{"compound": "Na4Ge2Te5", "space_group": "P-1", "method": "DFT-HSE06", "calculated smallest direct gap [eV]": 1.77}